Sc-doped tetragonal (P42/nmc) HfO2 with Sc on 6.25% of cation sites and compensating vacancies on 1.56% of O sites (in-plane lattice fixed to the polar phase's (001) plane at -1% biaxial strain, most stable orientation of this phase, one Hf30Sc2O63 special quasirandom structure) was studied in r2SCAN+rVV10 (remark: not checked against measurements), where its average ion-clamped dielectric constant ε_∞ equals 4.75.

Within r2SCAN ΔSCF on r2SCAN+rVV10 geometries, a surface Ga atom (bonded to 3 O, and to O of the adsorbate; 2.0 Å below the adsorbate-free surface's top heavy atom) beside reacted MoO2Cl2 (split into ClMoO2 (on Ga and O) and Cl (on Zn)) on bare amorphous InGaZnO4 (coverage 0.86 per nm²) (remark: its lab check passed, but had no case like this; one small patch, and a learned potential made the glass; other products may be lower) is found to have a Ga 2p3/2 binding energy shift relative to the substrate peak of 0.63 eV, a Ga 2p3/2 initial-state shift vs. the substrate line of 0.45 eV and a final-state relaxation term in BE(Ga 2p3/2) − BE(substrate Ga 2p3/2) of 0.18 eV.

Within optB88-vdW//r2SCAN+rVV10, the reaction [C4H9O3P]H* + Hf(NEtMe)4 → [C4H9O3P]Hf(NEtMe)3* + HNEtMe (Hf(NEtMe)4 = tetrakis(ethylmethylamido)hafnium) at a full inhibitor layer of butylphosphonic acid (bound by BuPO3H2 + OH* → PC4H10O3* + H2O; 3.4 per nm²) on amorphous SiO2 film surface with an areal OH density of 4.1/nm² (slab cell with a surface area of 1.45 nm²) (remark: not checked against measurements; one patch of a glass that a learned potential made; the slab has a lower form; the top may be a constrained point on the way into the layer) is found to have a ΔE‡ relative to the separated reactants of -0.68 eV.

the self-adatom on the (331) surface of face-centered cubic iridium (surface reconstruction not considered) was studied in PBEsol (remark: the same calculation in r2SCAN missed its lab check), where its migration energy E_m for motion along [-110] equals 1.17 eV, its Q (E_form + E_mig, diffusion ∥ [-110]) equals 2.02 eV, its activation energy for migration across [-110] equals 1.74 eV and its E_act for diffusion across [-110] (formation energy + hopping barrier) equals 2.59 eV.

An inhibitor layer of butanoic acid (bound by nPrCOOH → C4H7O2* + ½ H2) on clean Cu(111) (surface cell area 1.48 nm², 0.7 molecules nm⁻²) was studied in r2SCAN+rVV10, where its average O-Cu bond length to the surface equals 1.96 angstrom, its mean Q_Bader of a molecule's largest adsorbed fragment equals -0.66 e and its shift in the slab cell's dipole moment on inhibitor coverage, relative to the uninhibited surface (positive end towards vacuum counted as positive) equals 0.33 e Å.

Within ωB97M-V//ωB97X-D3(BJ), gaseous ZnEt(CF3) (name: ethyl(trifluoromethyl)zinc) (remark: not checked against measurements) is found to have a first adiabatic ionization energy of 9.22 eV, an AEA of 0.20 eV and a first VDE of the corresponding monoanion of 1.14 eV.

Within harmonic transition-state theory on r2SCAN+rVV10//rev-vdW-DF2, the reaction MoI* + H* → Mo* + HI* on Mo(111) (remark: the same calculation in rev-vdW-DF2 missed its lab check on barriers) is found to have a log10(k_f/s⁻¹) at 200 °C, per site at unit coverages of -15.5, a log10(k_f/s⁻¹) at 300 °C, per site at unit coverages of -10.5, a log10(k_f/s⁻¹) at 400 °C, per site at unit coverages of -7.0 and a log10 of the site-normalized backward rate constant in s⁻¹ at unit coverages, 300 °C of 11.8.

An O atom (bonded to 3 Ga; 2.72 Å from the defect) at interstitial H (charge -1; as H on metal; nearest metals Ga at 1.5 Å, Ga at 3.0 Å, Ga at 3.1 Å, Ga at 3.1 Å and Ga at 3.2 Å) in Ga2O3 with an amorphous structure was studied in HSE06 on r2SCAN geometries (remark: such values missed their lab check; a learned potential made the glass; usually not the lowest form at this charge), where its oxygen-17 quadrupolar coupling C_Q equals 4.74 MHz.

Within RPBE//rev-vdW-DF2, CH3NH(ads) → CH3N(ads) + H(ads) on Al-terminated Al3Ti(110) is found to have an activation energy from the adsorbed reactant of 1.08 eV.

a rutile (001) TiO2/GeO2 SL (3 and 1 cation planes in turn, stress-free, space group Amm2, the ideal rutile cell's axes a ≤ b, single domain at 0 K and fixed strain) was studied in PBEsol (remark: the same calculation in r2SCAN+rVV10 missed its lab check; the cell is polar, so this may be a frozen ferroelectric's response; undoped rutile TiO2 comes out much too soft), where its mean static relative permittivity equals 81.1, its total (electronic + ionic) out-of-plane dielectric constant equals 135, its ε_a(0) equals 54.3, its static dielectric tensor component ε_bb equals 54.3 and its static relative permittivity along the c axis equals 135.

Within TASK on r2SCAN+rVV10 geometries, a shorted capacitor of polar (Pca21) HfO2 (001) between Zr-ended ZrN(111) electrodes (8 cation planes thick, rock-salt ZrN strained to fit the film, abrupt single-domain model, polarization counted from cubic fluorite) (remark: the same calculation in HSE06 missed its lab check; the electrode is strained by up to 6.9%) is found to have an electron barrier Φ_e at the interface with negative bound polarization charge of 1.50 eV, a φ_Bn at the interface where P points from the film into the electrode of 0.83 eV, an E_F − E_V at the interface that the polarisation points away from of 4.30 eV and a p-type Schottky barrier with polarisation pointing towards the interface of 4.98 eV.

Within PBEsol, the Σ73 (661)[1-10] symmetric tilt grain boundary in fcc Al (remark: not checked against measurements) is found to have a work of separation (W_sep) of 1.89 J/m².

NiAl (space group Pm-3m) (under a constant hydrostatic pressure of 4 GPa, in tension along [100], other stresses relaxed, stress and strain counted from the hydrostatic state) was studied in r2SCAN (remark: past the first instability in r2SCAN), where its transverse strain along [010] at 55% tensile strain equals -11.7 %, its transverse strain along [010] at 57.5% tensile strain equals -11.8 %, its transverse strain along [010] at 60% tensile strain equals -11.9 %, its transverse strain along [010] at 62.5% tensile strain equals -12.0 %, its transverse strain along [010] at 65% tensile strain equals -12.1 % and its transverse strain along [010] at 67.5% tensile strain equals -12.2 %.

Within HSE06-D3(BJ)//r2SCAN+rVV10, tricarbonyl(trimethylenemethane)ruthenium adsorbed on amorphous Al2O3 with a surface F density of 7.2 nm⁻² (slab cell with a surface area of 1.11 nm²) (remark: not checked against measurements; one patch of a glass that a learned potential made; the slab has a lower form) is found to have a molecular ΔE_ads (negative for binding) of -1.12 eV.

the gas-phase dissociative ionization e⁻ + InCl3(thf) → InCl2(thf)⁺ + Cl + 2 e⁻ (thf: tetrahydrofuran) was studied in B2GP-PLYP-D3(BJ)//ωB97X-D3(BJ) (remark: not checked against measurements), where its thermochemical reaction threshold ΔE(0 K) equals 10.66 eV.

Within r2SCAN, the point defect Ca_i in elemental silicon (spin state with total moment 1 μB for defect charge +1 and 2 μB for defect charge 0) (remark: the spin is unsure; such energies were too low in their lab check) is found to have a photon energy of vertical emission on hole capture at charge 0, if radiative of 0.74 eV and a vertical valence-band-to-defect transition energy, initial charge +1 of 0.76 eV.

Within scalar-relativistic r2SCAN, the isolated neutral As–Se diatomic system (lowest-energy state found, ratio of the interatomic potential to the unscreened nuclear repulsion) (remark: not checked against measurements) is found to have a Coulomb screening function at an internuclear distance of 2 Å of -0.000403.

Within PBE0-D3(BJ)//ωB97X-D3(BJ), the gas-phase dissociation F2 → F + F (parent molecule: fluorine) (remark: not checked against measurements) is found to have a bond dissociation energy (BDE) at 0 K of 1.44 eV.

an O vacancy with added 2 H near the interface of amorphous Al2O3 on amorphous InGa3Zn2O8 (0.7 Å into the amorphous Al2O3 from interface 1) was studied in r2SCAN (remark: one site in one model; a lower structure may be missing; includes a wider rearrangement of the stack; not checked against measurements), where its binding energy of 2 H relative to free atoms (positive = bound), in charge state +2 before and after equals 4.54 eV.

A top Hf atom (originally bonded to 6 O) carrying 3 tfac (the surface has 3 H on its O atoms; tfac = trifluoroacetylacetonate) on bare monoclinic HfO2(-111) (1.31 nm² cell) was studied in r2SCAN+rVV10 (remark: a state may be metastable; crowded by its periodic images), where its Bader atomic charge of Hf equals 2.69 e, its Σq_Bader over the ligands equals -2.37 e, its outward relaxation of the Hf atom equals 1.48 angstrom, its shortest hafnium–surface bond length equals 1.92 angstrom and its N_b(Hf–surface), remaining equals 3.

An O atom (neighbours Ga at 1.85 Å (which has 4 O), Zn at 1.99 Å (4 O), In at 2.12 Å (6 O), In at 2.33 Å (5 O)) in amorphous oxide with a metal composition of In:Ga:Zn = 2:1:1 (undefected host, quenched structure no. 5) was studied in LAK ΔSCF on r2SCAN geometries (remark: not checked against measurements; a learned potential made the glass), where its core-electron binding energy shift ΔCEBE of O 1s from the O mean in the defect-free film equals 0.27 eV.

The reaction C (second layer) + Si (top layer) → C (top layer) + Si (second layer) (direct exchange between the top two layers; the two bonded atoms swap places directly, with no adatom or vacancy to help) on Si(001)-(2×1):H at an in-plane strain of −1.5% (lateral cell area of 2.29 nm²) was studied in HSE06-D3(BJ)//r2SCAN+rVV10 (remark: not checked against measurements), where its reaction energy, E(products) − E(reactants) equals -0.37 eV.

an isolated pair of neutral Li and Mo atoms (lowest electronic state found, the interaction energy over the bare nuclei's repulsion) was studied in scalar-relativistic r2SCAN (remark: not checked against measurements), where its Coulomb screening function at an internuclear distance of 0.35 Å equals 0.153, its Coulomb screening function at an internuclear distance of 0.4 Å equals 0.124, its Coulomb screening function at an internuclear distance of 0.45 Å equals 0.101, its Coulomb screening function at an internuclear distance of 0.5 Å equals 0.0832, its Coulomb screening function at an internuclear distance of 0.6 Å equals 0.0575 and its Coulomb screening function at an internuclear distance of 0.7 Å equals 0.0410.

The point defect V_Hf in hafnium disilicide (space group Cmcm) was studied in r2SCAN + transition-state theory with r2SCAN vibrations (remark: this method missed its lab check on diffusion in compounds; a lower path may exist), where its log10(D_defect,a / cm² s⁻¹) at 300 °C equals -48.6.